- rhombohedral CdY2P2Br2 [R3m, #160]: AM05 electron band mass 0.21 m0
- Ni2GeSi [Pmc21], -3.6% uniaxial strain along [100], other dimensions held: DFT-PBEsol mean nearest-neighbour distance 2.271 angstrom, shortest Si–X distance (X in the first shell) 2.248 angstrom, d_max from Si to its first coordination shell 2.685 angstrom
- monoclinic Al2In4N3Sb3 [Cm, #8]: DFT-PBE electronic density of states near the Fermi level (within about 0.4 eV) 0.219 states/eV per atom
- hexagonal AgBaAs [P6_3/mmc, #194], +0.75% axial strain in the [0001] direction: SevenNet-l3i5+D3(BJ) (machine-learned potential) total energy per atom referenced to zero strain 0.234 meV per atom, uniaxial stress (tension positive) 0.367 GPa